Within MACE-MPA-0 (machine-learned potential), ordered Si0.5Ge0.5 (space group R-3m, rhombohedral) (+1.5% biaxial strain in the (0001) plane, other dimensions held) is found to have an energy relative to the unstrained cell of 5.752 meV/atom and a mean in-plane stress, positive in tension of 2.732 GPa.

Cd3In2SiO8 (space group Cm, monoclinic) (+2% biaxial strain in the (100) plane, other dimensions held) was studied in DFT-PBE (remark: doubtful), where its energy relative to the unstrained cell equals 7.009 meV/atom.

AgNa7O4 (space group R-3m, rhombohedral) was studied in DFT-PBE, where its formation energy equals -0.9 eV/atom.

cubic perovskite potassium niobium oxide (-2% biaxial strain in the (001) plane) was studied in DFT-PBE, where its theoretical band gap equals 1.6 eV.